Simulation summary

r2SCAN run on CdIn4As4Se (space group R3m, rhombohedral), (11-26) slab finished: surface energy = 0.72 J/m²
r2SCAN run on Zr2As3Se (space group P-4m2, tetragonal), non-spin-polarized finished: volume = 19.7 Å³ per atom
r²SCAN+U run on Mg2Ru3O8 (space group C2/m, monoclinic) finished: largest atomic moment = 1.24 μB, magnetisation = 0.00 T, lead of parallel spins over the best other order = -21 meV per magnetic atom
optB86b-vdW run on Sn2Te2Se (space group R-3m) finished: calculated band gap = 0.00 eV
r2SCAN run on NiV9O15 (space group P-1, triclinic) finished: bulk modulus = 230 GPa
r2SCAN run on Sr3Ga2O6 (space group R-3c, rhombohedral) finished: bulk modulus = 124 GPa
HSE06 run on In6TeO12 (space group R-3) finished: complexity factor of the electrons in HSE06 = 1, electron mass in HSE06, in the lightest direction = 0.22 mₑ, electron mass in HSE06, in the heaviest direction = 0.24 mₑ, assured complexity factor of the electrons in HSE06 = 1, assured density-of-states mass of the electrons in HSE06 = 0.23 mₑ, least vertical distance from the electrons' band to the next, near its edge, in HSE06, up to 5 eV = 3.86 eV
HSE06 run on Ag2ZnGeSeS3 (space group Cm) finished: complexity factor of the holes in HSE06 = 3.1, hole mass in HSE06, in the lightest direction = 0.35 mₑ, hole mass in HSE06, in the heaviest direction = 11.4 mₑ, least vertical distance from the holes' band to the next, near its edge, in HSE06 = 0.10 eV, assured complexity factor of the holes in HSE06 = 2.5, assured density-of-states mass of the holes in HSE06 = 1.25 mₑ